Calculated properties

Compound; Symmetry; Theory; Result
MgHfNiIr; F-43m; DFT-r2SCAN; "5d-projected local density of states at the Fermi level per eV per hafnium atom 0.51; 3d-projected local density of states at the Fermi level per eV per nickel atom 0.65; 5d-projected local density of states at the Fermi level per eV per iridium atom 0.34"
InPtTb; P6̄2m; DFT-r2SCAN; "number of electrons in occupied 5d states per Tb atom 2.1; DOS-weighted average of E − E_F over occupied Tb 5d states -2.60 eV; number of electrons in occupied 5d states per Pt atom 9.0; DOS-weighted average of E − E_F over occupied Pt 5d states -3.39 eV; number of electrons in occupied 5s states per In atom 1.1; DOS-weighted average of E − E_F over occupied In 5s states -5.95 eV"
ScAgCsCl₅; C2/c; r2SCAN+rVV10; "zz component of the Cs electric-field-gradient tensor in its principal axis system -5.93 ×10²¹ V/m²; electric field gradient asymmetry η at the cesium nucleus 0.72; absolute value of the nuclear quadrupole coupling constant of cesium 0.492 MHz; highest Cs NQR frequency 0.100 MHz; zz component of the Ag electric-field-gradient tensor in its principal axis system 5.41 ×10²¹ V/m²; electric field gradient asymmetry η at the silver nucleus 0.60"
Cu₂AgCsS₂; C2/m; r2SCAN+rVV10; "mean Bader effective charge Q_B of Cs 0.82 e; mean Bader effective charge Q_B of Ag 0.21 e; mean Bader effective charge Q_B of Cu 0.32 e; mean Bader effective charge Q_B of S -0.83 e"
barium hexafluoropalladate (BaPdF₆); R3̄; DFT-r2SCAN; "mean Bader basin volume V_Bader of Ba 25.9 Å3; mean Bader basin volume V_Bader of Pd 10.3 Å3; mean Bader basin volume V_Bader of F 14.9 Å3"
IrBiS; Pca2₁; DFT-r2SCAN; "stiffness coefficient c44 71.2 GPa; stiffness coefficient c55 70.8 GPa; stiffness coefficient c66 72.9 GPa"
Au₄SrTe; F4̄3m; DFT-r2SCAN; Fermi-level density of states 0.005 per eV per atom
IrLa₆Se₃S₂; C2/m; r2SCAN+rVV10; "stiffness coefficient c44 66.4 GPa; stiffness coefficient c55 29.1 GPa; stiffness coefficient c66 29.2 GPa; stiffness coefficient c15 9.3 GPa; stiffness coefficient c25 -7.7 GPa; stiffness coefficient c35 -5.8 GPa"